Simulation summary

crystal, space group, case, method, volume [Å³ per atom]
Zr8AgAuIn2, C2/m, -, HISS+SOC, 21.8
TaNiSi, "F-43m, #216", at 5 GPa, WC, 14.5